Within rev-vdW-DF2//r2SCAN+rVV10, tricarbonyl(cycloheptatriene)molybdenum adsorbed on a full inhibitor layer of (dimethylamino)trimethylsilane (bound by SiMe3(NMe2) + H* → SiC3H9* + C2H7N; 2.7 per nm²) on amorphous Al2O3 surface bearing 7.2 OH groups per nm² (1.11 nm² cell) (remark: not checked against measurements; one patch of a glass that a learned potential made; the slab has a lower form) is found to have a non-dissociative adsorption energy (negative if bound) of -0.71 eV.
Within HSE06 on r2SCAN geometries, an O atom (bonded to 1 In, 1 Ga and 1 Zn; 2.69 Å from the defect) at an O vacancy holding one H (charge +1; as H on metal; the missing O was bonded to 1 In, 2 Ga and 1 Zn; nearest metals Zn at 1.9 Å, In at 2.0 Å, Ga at 2.4 Å, Ga at 2.9 Å and Ga at 3.2 Å) in amorphous multicomponent oxide with In, Ga and Zn cations in a mole ratio of 1:2:1 (remark: such values missed their lab check; a learned potential made the glass; includes a lasting rearrangement of the glass) is found to have a ¹⁷O NMR quadrupolar coupling parameter C_Q of 5.01 MHz.
A Zn atom (bonded to 4 O; 3.11 Å from the defect) at an O vacancy (charge 0; the missing O was bonded to 1 In, 1 Ga and 1 Zn; nearest metals Ga at 1.6 Å, In at 1.8 Å, Zn at 1.9 Å, Zn at 3.1 Å and Zn at 3.1 Å) in InGaZnO4 in a low-density amorphous state at 5.53 g/cm³ was studied in r2SCAN (remark: not checked against measurements; a learned potential made the glass; includes a lasting rearrangement of the glass; with the core hole its sign may differ), where its Zn 1s binding energy shift in the initial-state approximation, relative to the Zn mean in the pristine film equals 0.01 eV and its initial-state ΔBE(Zn 1s) vs. the same atom without the defect equals -0.28 eV.
Within PBEsol ΔSCF on r2SCAN+rVV10 geometries, a Hf atom (in C9H17HfN2; bonded to 2 N and 5 C, and to 2 O of the surface) of the adsorbed product of the step O-H* + HfCp(NMe2)3 → O-Hf(C5H5)(NMe2)2* + HNMe2 on monoclinic HfO2(-111) hydroxylated to 2.3 bridged and 2.3 terminal OH groups/nm² (coverage 0.76 per nm²) (remark: its lab check passed, but had no case like this; the product may have lower forms; less sure for a transition metal in a compound) is found to have a ΔBE(Hf 4f7/2) vs. the substrate peak of -0.22 eV.
the surface reaction Al(CH3)2ClF_ads → Al(CH3)2Cl_ads + F_ads on RhAl(110), Al/Rh termination was studied in optB88-vdW//rev-vdW-DF2 (remark: this method puts whole depositions too far uphill), where its ΔEr (each adsorbed species calculated separately) equals 0.49 eV.
Within CCSD(T)//ωB97X-D3(BJ), the gas-phase dissociative ionization e⁻ + AlMe2(NHMe) → AlMe(NHMe)⁺ + CH3 + 2 e⁻ (remark: not checked against measurements) is found to have an Eth (thermochemical, 0 K) of 9.90 eV.
tetragonal HfO2 (P42/nmc) whose cation sites are 6.25% Y and 6.25% Gd and whose O sites are 3.12% vacant for charge compensation (stress-free, one quasi-random Hf28Y2Gd2O62 cell) was studied in r2SCAN (remark: not checked against measurements; the tetragonal cell is distorted, and is tetragonal only on average), where its min(apc, bpc, cpc) equals 5.125 Å, its intermediate pseudo-cubic cell parameter equals 5.127 Å and its longest pseudocubic lattice constant equals 5.143 Å.
Within PW6B95-D3(BJ)//ωB97X-D3(BJ), the reactant complex of the gas-phase reaction Al(CH3CH(CH3)O)(CH3)2 + SiH3OH → Al(CH3CH(CH3)O)(OSiH3)(CH3) + CH4 (singlet; second reactant: a molecular model of a lone silanol, in its smallest model; surface modeled: silica) (remark: not checked against measurements) is found to have a 298 K enthalpy referenced to the isolated reactants of -101.7 kJ mol⁻¹.